HSE06 ΔSCF on r2SCAN+rVV10 geometries predicts that a surface In atom (bonded to 5 O, and to O of the adsorbate; 1.5 Å below the adsorbate-free surface's top heavy atom) beside reacted acetylacetone (enol) (split into C5H7O2 (on In) and H (on O)) on surface-fluorinated bixbyite In2O3(111) (3.4 F_br/nm²) (areal coverage of 0.56 per square nanometer) (remark: its lab check passed, but had no case like this; other products may be lower) has an indium 3d5/2 core-electron binding energy shift (ΔCEBE) from the same level in the substrate of 0.63 eV. PBEsol ΔSCF on r2SCAN+rVV10 geometries predicts that an In atom (bonded to O of the surface) of adsorbed InCp (with a ligand detached from its metal) on clean amorphous InGaZnO4 surface (areal coverage of 0.86 per square nanometer) (remark: not checked against measurements; one small patch, and a learned potential made the glass; partly dissociated, with a bond stretched by over 18%) has a core-level In 3d5/2 binding-energy shift (relative to In bonded to 5 C in gaseous InCp) of 0.25 eV.